DFT results

wurtzite GaN (P63mc), Ru on Ga's site, charge -1, spin 2, about Cs symmetry, nucleus: Ga with 4 N at 1.90 to 1.96 Å, 3.24 Å from the atom with the most spin, mean of 2 alike / r2SCAN on HSE06 geometries (remark: the ground state is unsure; the isotropic part lacks core polarization; in a test radical the isotropic part was over 25% off the all-electron value) / isotropic ⁶⁹Ga hyperfine coupling a 3.38 MHz / axial ⁶⁹Ga hyperfine coupling b (A∥ = a + 2b) -0.57 MHz
monoclinic Ga₂O₃, calcium–vacancy defect pair (Ca_Ga–V_O), charge +2, spin 1/2, on the Ga site with 4 O at a mean 1.84 Å and the O site with 3 Ga at a mean 1.91 Å, about C1 symmetry, nucleus: Ga with 6 O at 1.92 to 2.08 Å, 2.06 Å from the atom with the most spin / PBEsol on HSE06 geometries (remark: the isotropic part lacks core polarization) / isotropic ⁶⁹Ga hyperfine coupling a -47.6 MHz / axial ⁶⁹Ga hyperfine coupling b (A∥ = a + 2b) -0.40 MHz
ZB GaAs, titanium interstitial, charge +2, spin 1, about C3v symmetry, nucleus: Ga with 4 As at 2.44 to 2.49 Å, 4.7 Å from the atom with the most spin, mean of 6 alike / DD-PBE0 on HSE06 geometries (remark: the isotropic part lacks core polarization) / isotropic ⁶⁹Ga hyperfine coupling a 12.9 MHz / axial ⁶⁹Ga hyperfine coupling b (A∥ = a + 2b) 0.64 MHz
zinc-blende GaP (F-43m, cubic), phosphorus-on-gallium antisite defect, charge +1, spin 1/2, about C3v symmetry, nucleus: Ga with 4 P at 2.34 to 2.39 Å, 6.14 Å from the atom with the most spin, mean of 3 alike / HSE06 (remark: the isotropic part lacks core polarization) / isotropic ⁶⁹Ga hyperfine coupling a 46.6 MHz / axial ⁶⁹Ga hyperfine coupling b (A∥ = a + 2b) 2.55 MHz
ZnGaInO₄ (P2/m, monoclinic), hafnium–lithium defect pair (Hf_In–Li_Zn), Ga and Zn ordered in rows, charge +1, spin 1/2, on the In site with 6 O at a mean 2.19 Å, about C1 symmetry, nucleus: Ga with 5 O at 1.86 to 2.11 Å, 1.97 Å from the atom with the most spin, the higher in isotropic coupling's size of 2 such / HSE06 (remark: the isotropic part lacks core polarization) / isotropic ⁶⁹Ga hyperfine coupling a -66.2 MHz / axial ⁶⁹Ga hyperfine coupling b (A∥ = a + 2b) -1.04 MHz